First-principles data

β-Si3N4 in P63/m, Ta on Si's site, net spin 0 μB at charge -1 and 1 μB at charge -2
functional: DD-r²SCAN
remark: the spin is unsure; such values missed their lab check
ΔE_rel at q = -1, initial geometry q = -2: 0.81 eV
Huang–Rhys factor S for relaxation in charge state -1 from the geometry of charge state -2: 17
effective harmonic phonon energy of the q = -1 potential energy curve in the -1/-2 configuration coordinate diagram: 38 meV
ΔE_rel at q = -2, initial geometry q = -1: 0.78 eV
Huang–Rhys factor S for relaxation in charge state -2 from the geometry of charge state -1: 16
effective harmonic phonon energy of the q = -2 potential energy curve in the -1/-2 configuration coordinate diagram: 39 meV